First-principles data

Task: estimate the PET-OMAD-S (machine-learned potential) result for Hf$_{2}$NS [P4/mmm, no. 123].
Answer: lowest zone-centre optic mode frequency (negative when imaginary) -58.38 1/cm

Q: What does r2SCAN give for Sr$_{2}$MgBiO$_{6}$ (strontium magnesium bismuth oxide) [Fm-3m, no. 225]?
A: The lowest zone-centre optic mode frequency (negative when imaginary) is -127.1 1/cm.